First-principles data

harmonic transition-state theory on RPBE//rev-vdW-DF2 predicts that the reaction H2O* → OH* + H* on Mo(110) precovered with 2.9 (CH3)3CN per nm² (1.75 nm² cell) has a log₁₀ of the forward rate constant kf (s⁻¹) at 200 °C of 9.7, a log₁₀ of the forward rate constant kf (s⁻¹) at 300 °C of 10.2, a log₁₀ of the forward rate constant kf (s⁻¹) at 400 °C of 10.5 and a log₁₀(k_−1/s⁻¹), reverse step, per site with θ = 1 for each reacting adsorbate, T = 300 °C of -1.3.